- La2O3(0001) (hexagonal, hydroxylated, 10.0 OH/nm²), C atom (in C7H11NZr; bonded to H, 2 C and Zr; one of 5 alike) of the adsorbed product of the step O-H* + O-Zr(C5H5)(NMe2)2* → (O)2Zr(C5H5)(NMe2)* + HNMe2 (earlier: ZrCp(NMe2)3 binds at O-H and loses NMe2 as HNMe2), adsorption density 0.83 nm⁻²: PBEsol ΔSCF on r2SCAN+rVV10 geometries (remark: not checked against measurements; one of several forms of this termination; the surface is metastable, as it has a lower form; the product may have lower forms; a little less sure, as it converged slowly) C 1s BE shift referenced to C bonded to H, 2 C and Zr in gas-phase ZrCp(NMe2)3 -1.70 eV
- amorphous ternary oxide containing indium and zinc in a mole ratio of 1 to 2, O atom (neighbours In at 2.08 Å (which has 5 O), In at 2.15 Å (6 O), In at 2.16 Å (6 O); 2.51 Å from the defect) at interstitial H (charge -1; as H on metal; nearest metals In at 1.9 Å, Zn at 2.0 Å, In at 2.2 Å, In at 3.2 Å and In at 3.2 Å): LAK on r2SCAN geometries (remark: such values missed their lab check; a learned potential made the glass; usually not the lowest form at this charge) ¹⁷O C_Q 5.31 MHz, ηQ 0.45
- GaSb (F-43m), tensile axis ∥ [100], all other σij = 0: r²SCAN true axial stress σt under 1% tensile strain 0.65 GPa, true axial stress σt under 2.5% tensile strain 1.64 GPa, true axial stress σt under 5% tensile strain 3.35 GPa, true axial stress σt under 7.5% tensile strain 5.07 GPa, true axial stress σt under 10% tensile strain 6.76 GPa, true axial stress σt under 12.5% tensile strain 8.31 GPa
- N-site-doped AlN (P63mc, [Sb]/([Sb]+[N]) = 2.78%, N_Sb = 1.3×10²¹ cm⁻³), neutral dopants arranged periodically, fixed undoped r2SCAN cell, without spin-orbit interaction: HSE06 on r2SCAN geometries (remark: not checked against measurements) computed mean energy of the lowest impurity band in the gap above the valence band edge 1.62 eV, computed minimum energy of the lowest impurity band in the band gap, measured from the valence band maximum 1.58 eV, computed lowest in-gap IB top above the VBM 1.75 eV, filling of the first impurity band in the gap 100 %, Sb weight of the lowest impurity band in the band gap 54 %, Sb-neighbor share of the lowest in-gap impurity band 14 %
- Si(110), with one H on each top Si atom, after replacing 4.8 H per nm² by I, 1.25 nm² cell: HSE06//r2SCAN+rVV10 (remark: r2SCAN+rVV10 missed its lab check on level shifts) change in the vacuum level from the unmodified surface, with potentials aligned deep in the slab 0.58 eV
- NbP (I41md), unsupported 1.09-nm-thick nanosheet with (112) faces, made, thickness: 10 atomic layers, termination: asymmetric (Nb on top), adsorbate: O (ordered, top side only), coverage: 3.4 atoms/nm²: r²SCAN vertical distance of oxygen above the slab's uppermost atom 1.24 Å, shortest O(ads)–Nb interatomic distance 1.95 Å
- cassiterite (SnO2), zinc-on-tin substitution (Zn_{Sn}), spin state with total moment 3 μB for defect charge +1 and 2 μB for defect charge 0: DD-r2SCAN (remark: the same atoms are lower as another defect; such values missed their lab check) Eem^vert (e⁻ capture, initial q = +1) 1.54 eV, vertical photoionisation energy for electron release from charge state 0 3.97 eV, vertical hole photoionization energy of the defect in charge state +1 2.45 eV
- amorphous phase of SrTiO3, reaction Sr-O + H2 → Sr-H + H-O of one molecule with one Sr-O bond, avg. over 3 typical bond sites: PBE0-D3(BJ) on r2SCAN+rVV10 geometries (remark: the same calculation in r2SCAN+rVV10 missed its lab check on reaction energies; a learned potential made the glass; the search is unsure in glasses with a metal; reducing the cations instead may be far more favourable; many such bonds gave no path; at some sites the attacked bond doesn't fully break) energy of reaction from the separated gas molecule and glass, negative when energetically favored 1.05 eV